Computed values

transition-state theory on HSE06-D3(BJ)//r2SCAN+rVV10 run on α-cristobalite SiO2(101) with 4.9 single silanols per nm², reaction O-SiH3* + H2O2 → O-SiH2(OOH)* + H2 (co-reactant's ligand exchange; following O-H* + SiH3(NiPr2) → O-SiH3* + HNiPr2; the grafted Si is bonded to one O of the surface), 1.63 nm² cell (remark: r2SCAN+rVV10 missed its lab check on barriers; a lower path may exist) finished: log₁₀ of the first-order rate constant for reaction from the adsorbed state, in s⁻¹, at 300 °C = 0.2, log₁₀ of the first-order rate constant for reaction from the adsorbed state, in s⁻¹, at 400 °C = 1.8